{"formula": "orthorhombic InGaAl2N4", "sg": "Amm2", "xc": "vdW-DF3-opt2", "theoretical Eg^dir [eV]": 1.621}
{"formula": "orthorhombic Sc3Y2N5", "sg": "Immm", "xc": "r2SCAN", "volume per atom [Å^3/atom]": 12.8}
{"formula": "hexagonal Sc3Au2Sn3", "sg": "P-62m", "xc": "PBEsol", "E_f [eV per atom]": -0.74}
{"formula": "trigonal SrPb2Te3", "sg": "P-3m1", "xc": "r2SCAN", "lowest zone-centre optic mode frequency (negative when imaginary) [cm-1]": 38.30, "mean phonon thermal conductivity κph at a temperature of 300 K [W m⁻¹ K⁻¹]": 0.850, "phonon thermal conductivity κph in the plane normal to c at 300 K [W m⁻¹ K⁻¹]": 0.836, "lattice thermal conductivity parallel to c (300 K) [W m⁻¹ K⁻¹]": 0.877, "isotopically pure lattice thermal conductivity κ_pure at 300 K, averaged over x, y and z [W m⁻¹ K⁻¹]": 0.851}